r2SCAN+U+rVV10 run on VSnLi2Br6 (R3) finished: Bader partial charge averaged over Li sites = 0.91 e, Bader partial charge averaged over Sn sites = 1.20 e, Bader partial charge averaged over V sites = 1.36 e, Bader partial charge averaged over Br sites = -0.73 e
r²SCAN run on PtNiCo6 (C2/m) finished: bulk modulus = 213 GPa
r²SCAN run on Rh3Pd2Ga3 (Immm) finished: optical reflectivity R at 450 nm = 50 %, optical reflectivity R at 550 nm = 57 %, optical reflectivity R at 633 nm = 59 %, optical reflectivity R at 650 nm = 60 %
r2SCAN+U run on FeK2F5 (C2/m) finished: pressure derivative of the band gap = 2.6 meV/GPa, calculated change in band gap per unit volumetric strain = -0.10 eV, calculated slope of the minimum direct gap vs. ln(V/V0) = -0.12 eV, volume scaling exponent of the magnetic moment = 0.01, hydrostatic bulk modulus = 39.3 GPa
r²SCAN run on AuPO4 (I-4) finished: P–O nearest-neighbor distance = 1.55 Å, Au–O nearest-neighbor distance = 1.99 Å
r2SCAN + spin-orbit coupling run on C17H17ClO4 (P-1) finished: hole-band spin splitting = 0.00 meV, spin-splitting parameter α of the valence band = 0.00 eV Å, conduction-electron spin splitting = 0.00 meV, spin-splitting parameter α of the conduction band = 0.00 eV Å
r²SCAN run on NiCuIn3 (Imma) finished: imaginary part of the interband dielectric function at 3 eV = 17, imaginary part of the interband dielectric function at 5 eV = 6.2
r2SCAN+rVV10 run on LaSrPSe (R3m) finished: V/N = 29.2 Å³ per atom